At the optB88-vdW level, GaIn3SSe2Te in Pm shows a conduction-band effective mass of 0.30 m0.
According to TM, AuClRb2 in Cmcm (remark: doubtful: the gap is so narrow that the bands may be inverted) has a conduction-band effective mass of 0.55 m0.
According to mBEEF, FrTl2NbSe4 in I-42m (remark: doubtful) has a conduction-band effective mass of 1.57 m0.
According to r2SCAN meta-GGA, Al4As3PSi4 in Cm (remark: doubtful) has a conduction-band effective mass of 0.34 m0.
At the r2SCAN+D3(BJ) level, Pt2S2Se4Zr in Cm shows a conduction-band effective mass of 0.43 m0.
According to HSE06 hybrid DFT, CdGeS4Tl2 in I-42m has a conduction-band effective mass of 0.40 m0.
At the TM level, CsH2KPt in R3m shows a conduction-band effective mass of 0.71 m0.
According to TASK, CaO2Sr in I4_1/amd has a conduction-band effective mass of 0.56 m0.
According to DFT (PBEsol), KLu2F7 in Cmmm has a conduction-band effective mass of 0.56 m0.
According to DFT (PBEsol), GeK2MgSSe3 in Cm has a conduction-band effective mass of 0.54 m0.
At the MS0 level, MgMoO6RaSr in F-43m shows a conduction-band effective mass of 1.12 m0.
At the DFT (PBEsol) level, Ca2Ge3O8 in C2/m shows a conduction-band effective mass of 0.38 m0.
At the r2SCAN+rVV10 level, Cu2O2Pb in I4_1/amd shows a conduction-band effective mass of 0.35 m0.
According to BEEF-vdW, Cd6SSe3Te2 in C2 has a conduction-band effective mass of 0.05 m0.
At the r2SCAN+rVV10+SOC level, Ag4HfSTe3 in Cm shows a conduction-band effective mass of 0.39 m0.
According to r2SCAN meta-GGA, BrCl2Cs2Cu2I in Amm2 has a conduction-band effective mass of 0.33 m0.
According to DFT (PBEsol), CaO2Zn in I4_1/amd has a conduction-band effective mass of 0.33 m0.
At the DFT (PBEsol) level, Ag3Cl6Cu2Na in C2 shows a conduction-band effective mass of 0.27 m0.
According to r2SCAN meta-GGA, Ba3OSe2 in P-3m1 has a conduction-band effective mass of 0.45 m0.
At the r2SCAN meta-GGA level, As4In5P in Imm2 (remark: doubtful: the gap is so narrow that the bands may be inverted) shows a conduction-band effective mass of 0.02 m0.
At the DFT-LDA level, Al2Te4Zn in I-4 (using the CdAl2Te4 cell parameters) (remark: doubtful) shows a conduction-band effective mass of 0.18 m0.
According to rVV10, BeZnI3Br in P1 has a conduction-band effective mass of 0.77 m0.
According to DFT (PBEsol), Bi3Cs2RbSSe3Te2 in P1 has a conduction-band effective mass of 0.16 m0.
According to mBEEF, AgO3Se in P2_1/m has a conduction-band effective mass of 1.76 m0.